Computed values

IrCo2Cu2Al10 (P4mm)
functional: DFT (PBEsol)
DOS within ~0.4 eV of EF: 0.449 states/eV per atom

C14 ZrAl₂ (P6₃/mmc), 4.5 GPa
functional: DFT (PBE)
DOS within ~0.4 eV of EF: 0.366 states/eV per atom

RuCoPtSi6 (P-3m1), P-3m1 order with 33% unlike pairs
functional: DFT (PBEsol)
DOS within ~0.4 eV of EF: 0.343 states/eV per atom
relative energy E_rel (reference: P3m1 ordering): 1.601 meV per atom

AuPdSn₂ (P3̄1m), 6 GPa
functional: rSCAN
remark: doubtful
DOS within ~0.4 eV of EF: 0.305 states/eV per atom

Ta2Si4C3Ge3 (P3m1)
functional: LAK
DOS within ~0.4 eV of EF: 0.346 states/eV per atom

Ti₇C₂N₅ (C2/m), ordering with C2/m symmetry, 48% of pairs unlike
functional: DFT (PBE)
DOS within ~0.4 eV of EF: 0.359 states/eV per atom
E − E(C2/m order, 52% unlike pairs): 3.100 meV per atom

Co₃NiSi₈ (Pmmm), uniaxially strained by +2% along [001]
functional: DFT-LDA
DOS within ~0.4 eV of EF: 0.285 states/eV per atom

WTi₂SnS₈ (C2/m), uniaxially strained by -2% along [001]
functional: DFT (PBE)
DOS within ~0.4 eV of EF: 0.383 states/eV per atom
energy difference ΔE with respect to the unstrained lattice: 2.097 meV per atom
axial stress under uniaxial loading (tensile positive): -1.429 GPa

Nb₃W₃Co₆Ni (Cm)
functional: AM05
DOS within ~0.4 eV of EF: 1.129 states/eV per atom

FeSe (Cmme)
functional: rev-vdW-DF2
DOS within ~0.4 eV of EF: 0.661 states/eV per atom
highest spin moment of any atom: 1.365 μ_B

Ta6VC7 (Immm)
functional: DFT (r2SCAN)
DOS within ~0.4 eV of EF: 0.367 states/eV per atom

Ti₈Si₅Ge₃ (Cm)
functional: DFT-LDA
DOS within ~0.4 eV of EF: 0.600 states/eV per atom

Ta5TiC6 (Pmmm)
functional: DFT (PBE)
DOS within ~0.4 eV of EF: 0.312 states/eV per atom

CrFe₃Ge₈ (C222)
functional: DFT (PBEsol)
DOS within ~0.4 eV of EF: 0.594 states/eV per atom
spin polarisation in the vicinity of the Fermi level: -9.83 %
highest spin moment of any atom: 1.358 μ_B

Zr3O (R32), -2% uniaxial strain along [11-20]
functional: DFT-LDA
DOS within ~0.4 eV of EF: 0.640 states/eV per atom
energy difference ΔE with respect to the unstrained lattice: 3.220 meV per atom
axial stress under uniaxial loading (tensile positive): -2.879 GPa

Mo₃ReS₈ (P6̄m2), 1.5 GPa
functional: RPBE
DOS within ~0.4 eV of EF: 0.247 states/eV per atom

RbOs₂O₆ (Fd3̄m)
functional: DFT (r2SCAN)
DOS within ~0.4 eV of EF: 0.593 states/eV per atom

Al₅BN₃As₃ (Cm), 3 GPa
functional: DFT (PBEsol)
remark: doubtful: the average over energy may be far from the value at the Fermi level itself, and can even change the other way
DOS within ~0.4 eV of EF: 0.147 states/eV per atom

Ga₆As (R3̄m)
functional: BLYP
DOS within ~0.4 eV of EF: 0.389 states/eV per atom

ZrMoCS (P6̄m2), ordering with P6̄m2 symmetry, 100% of pairs unlike
functional: DFT (PBEsol)
DOS within ~0.4 eV of EF: 0.493 states/eV per atom

Ti₅Cr₂N₇ (C2/m), ordering with C2/m symmetry, 33% of pairs unlike
functional: DFT (PBE)
DOS within ~0.4 eV of EF: 0.418 states/eV per atom
spin polarisation in the vicinity of the Fermi level: -2.40 %
highest spin moment of any atom: 2.472 μ_B

Nb₂WMoS₈ (Cm), ε_biax = -1.2% in the (100) plane
functional: DFT-LDA
remark: doubtful
DOS within ~0.4 eV of EF: 0.437 states/eV per atom

TaBiP₂O₁₀ (Pm), using the TaBiV₂O₁₀ cell parameters
functional: DFT (PBE)
remark: doubtful
DOS within ~0.4 eV of EF: 0.335 states/eV per atom

Ni₃Au₂Ag₃Sn₄ (P2/m)
functional: r2SCAN+rVV10
DOS within ~0.4 eV of EF: 0.371 states/eV per atom

FeMnAs (P4₂/nmc), using the LiMnAs cell parameters
functional: DFT (PBE)
DOS within ~0.4 eV of EF: 0.678 states/eV per atom
spin polarisation in the vicinity of the Fermi level: -59.27 %
highest spin moment of any atom: 4.182 μ_B
experimental value: unstrained FeMnAs (P4/nmm): ordered moment = 3.6 μB (for Mn, neutron diffraction)

TiMo2NbS8 (P3m1), +2% biaxial strain in the (0001) plane
functional: DFT-LDA
DOS within ~0.4 eV of EF: 0.343 states/eV per atom

LiAgO (R3m)
functional: DFT (r2SCAN)
DOS within ~0.4 eV of EF: 0.435 states/eV per atom

NbSSe (P6̄m2), ε_biax = +0.75% in the (0001) plane
functional: GFN1-xTB (tight binding)
DOS within ~0.4 eV of EF: 1.055 states/eV per atom
energy difference ΔE with respect to the unstrained lattice: 0.878 meV per atom
average in-plane stress (tensile positive): 0.816 GPa

Cu₈S₅Se₃ (P3m1)
functional: DFT (PBEsol)
DOS within ~0.4 eV of EF: 0.764 states/eV per atom

Hf3Nb3Al2C4 (P-3m1), +1.5% uniaxial strain along [0001]
functional: WC
DOS within ~0.4 eV of EF: 0.317 states/eV per atom

HfVO4 (P-421m), -1% biaxial strain in the (001) plane
functional: DFT (PBEsol)
DOS within ~0.4 eV of EF: 0.352 states/eV per atom
spin polarisation in the vicinity of the Fermi level: 95.84 %
highest spin moment of any atom: 0.985 μ_B
energy difference ΔE with respect to the unstrained lattice: 2.905 meV per atom
average in-plane stress (tensile positive): -4.005 GPa

WMoO4 (P-421m)
functional: DFT (PBEsol)
DOS within ~0.4 eV of EF: 0.261 states/eV per atom